First-principles data

amorphous silicon-antimony-tellurium-selenium (10 at.% Si, 14 at.% Sb, 61 at.% Te and 15 at.% Se) | r2SCAN+rVV10 (remark: a learned potential made the glass; this method failed its lab check; its conductivities tend to be low) | Allen-Feldman thermal conductivity at 300 K 0.132 W/(m K) | thermal diffusivity at 300 K 0.115 mm²/s
a-Si26.1Al7.6Zr4.2O42.9N19.3 | r2SCAN+rVV10 (remark: a learned potential made the glass; this method failed its lab check; its conductivities tend to be low) | Allen-Feldman thermal conductivity at 300 K 1.01 W/(m K) | thermal diffusivity at 300 K 0.496 mm²/s
amorphous Zr-doped Ta2O5 (8 cation % Zr) | r2SCAN+rVV10 (remark: a learned potential made the glass; this method failed its lab check; its conductivities tend to be low) | Allen-Feldman thermal conductivity at 300 K 0.694 W/(m K) | thermal diffusivity at 300 K 0.311 mm²/s
amorphous gallium-arsenic-selenium (20 at.% Ga, 44 at.% As and 36 at.% Se) | r2SCAN+rVV10 (remark: a learned potential made the glass; this method failed its lab check; its conductivities tend to be low) | Allen-Feldman thermal conductivity at 300 K 0.174 W/(m K) | thermal diffusivity at 300 K 0.118 mm²/s
a-Ta18.6Y10.9Zr2.6O67.9 | r2SCAN+rVV10 (remark: a learned potential made the glass; this method failed its lab check; its conductivities tend to be low) | Allen-Feldman thermal conductivity at 300 K 0.769 W/(m K) | thermal diffusivity at 300 K 0.327 mm²/s
amorphous As19Se47Te34 | r2SCAN+rVV10 (remark: a learned potential made the glass; this method failed its lab check; its conductivities tend to be low) | Allen-Feldman thermal conductivity at 300 K 0.137 W/(m K) | thermal diffusivity at 300 K 0.110 mm²/s
a-Al26Sr8.9Hf2.8Si2.8O59.3 | r2SCAN+rVV10 (remark: a learned potential made the glass; this method failed its lab check; its conductivities tend to be low) | Allen-Feldman thermal conductivity at 300 K 0.877 W/(m K) | thermal diffusivity at 300 K 0.402 mm²/s
a-Si28.9Mg13.6O29.9N27.6 | r2SCAN+rVV10 (remark: a learned potential made the glass; this method failed its lab check; its conductivities tend to be low) | Allen-Feldman thermal conductivity at 300 K 1.20 W/(m K) | thermal diffusivity at 300 K 0.547 mm²/s
amorphous Si84Mg16 oxynitride with 69% N | r2SCAN+rVV10 (remark: a learned potential made the glass; this method failed its lab check; its conductivities tend to be low) | Allen-Feldman thermal conductivity at 300 K 1.25 W/(m K) | thermal diffusivity at 300 K 0.596 mm²/s
a-In21.2Ga14.5Hf3.5O60.7 | r2SCAN+rVV10 (remark: a learned potential made the glass; this method failed its lab check; its conductivities tend to be low) | Allen-Feldman thermal conductivity at 300 K 0.797 W/(m K) | thermal diffusivity at 300 K 0.316 mm²/s
amorphous Zr85La15 oxynitride with 20% N | r2SCAN+rVV10 (remark: a learned potential made the glass; this method failed its lab check; its conductivities tend to be low) | Allen-Feldman thermal conductivity at 300 K 0.918 W/(m K) | thermal diffusivity at 300 K 0.388 mm²/s
a-SiB2.522N0.826 (ρ = 2.611 g/cm³) | r2SCAN+rVV10 (remark: a learned potential made the glass; this method failed its lab check; its conductivities tend to be low) | Allen-Feldman thermal conductivity at 300 K 1.14 W/(m K) | thermal diffusivity at 300 K 0.486 mm²/s
a-InGaO3 | r2SCAN+rVV10 (remark: a learned potential made the glass; this method failed its lab check; its conductivities tend to be low) | Allen-Feldman thermal conductivity at 300 K 0.778 W/(m K) | thermal diffusivity at 300 K 0.310 mm²/s
amorphous germanium-sulfur (32 at.% Ge and 68 at.% S) | r2SCAN+rVV10 (remark: a learned potential made the glass; this method failed its lab check; its conductivities tend to be low) | Allen-Feldman thermal conductivity at 300 K 0.209 W/(m K) | thermal diffusivity at 300 K 0.166 mm²/s
a-Hf18.4Si11.2Al4.4O65.9 | r2SCAN+rVV10 (remark: a learned potential made the glass; this method failed its lab check; its conductivities tend to be low) | Allen-Feldman thermal conductivity at 300 K 0.633 W/(m K) | thermal diffusivity at 300 K 0.295 mm²/s
amorphous arsenic-tellurium-selenium (8 at.% As, 84 at.% Te and 8 at.% Se) | r2SCAN+rVV10 (remark: a learned potential made the glass; this method failed its lab check; its conductivities tend to be low) | Allen-Feldman thermal conductivity at 300 K 0.145 W/(m K) | thermal diffusivity at 300 K 0.127 mm²/s
a-Al16.2Ti10.8Hf9O64 | r2SCAN+rVV10 (remark: a learned potential made the glass; this method failed its lab check; its conductivities tend to be low) | Allen-Feldman thermal conductivity at 300 K 1.01 W/(m K) | thermal diffusivity at 300 K 0.400 mm²/s
amorphous germanium-antimony-selenium (17 at.% Ge, 35 at.% Sb and 48 at.% Se) | r2SCAN+rVV10 (remark: a learned potential made the glass; this method failed its lab check; its conductivities tend to be low) | Allen-Feldman thermal conductivity at 300 K 0.150 W/(m K) | thermal diffusivity at 300 K 0.113 mm²/s
a-Si26.4Al7Ca5.4O45.9N15.3 | r2SCAN+rVV10 (remark: a learned potential made the glass; this method failed its lab check; its conductivities tend to be low) | Allen-Feldman thermal conductivity at 300 K 1.04 W/(m K) | thermal diffusivity at 300 K 0.511 mm²/s
amorphous indium-selenium (11 at.% In and 89 at.% Se) | r2SCAN+rVV10 (remark: a learned potential made the glass; this method failed its lab check; its conductivities tend to be low) | Allen-Feldman thermal conductivity at 300 K 0.140 W/(m K) | thermal diffusivity at 300 K 0.107 mm²/s
a-Hf18.4Ta9.5Si3.8O68.3 | r2SCAN+rVV10 (remark: a learned potential made the glass; this method failed its lab check; its conductivities tend to be low) | Allen-Feldman thermal conductivity at 300 K 0.702 W/(m K) | thermal diffusivity at 300 K 0.302 mm²/s
a-In15.1Sn8.5Zn8.1W5.2O63.2 | r2SCAN+rVV10 (remark: a learned potential made the glass; this method failed its lab check; its conductivities tend to be low) | Allen-Feldman thermal conductivity at 300 K 0.715 W/(m K) | thermal diffusivity at 300 K 0.290 mm²/s
a-La17.8Ti8.3Zr5.8Hf4.4O63.7 | r2SCAN+rVV10 (remark: a learned potential made the glass; this method failed its lab check; its conductivities tend to be low) | Allen-Feldman thermal conductivity at 300 K 0.800 W/(m K) | thermal diffusivity at 300 K 0.347 mm²/s
amorphous Ti-doped Al2O3 (14 cation % Ti) | r2SCAN+rVV10 (remark: a learned potential made the glass; this method failed its lab check; its conductivities tend to be low) | Allen-Feldman thermal conductivity at 300 K 1.52 W/(m K) | thermal diffusivity at 300 K 0.597 mm²/s